Computed values

DFT-PBEsol gives the band of the symmetric C-H stretch of CH3 bonded to C (mixed with the symmetric C-H stretch of CH2 bonded to two C; one mode per cell) at the reacting site before the step O-H* + O-Si(nPr)Cl2* → (O)2Si(nPr)Cl* + HCl (earlier: Si(nPr)Cl3 binds at O-H and loses Cl as HCl) on amorphous SiO₂ surface with 4.1 OH groups per nm² (1.5 nm² per periodic cell) (remark: not checked against measurements; one small patch, and a learned potential made the glass) an IR intensity per cell with the field normal to the surface of 0.7 km/mol.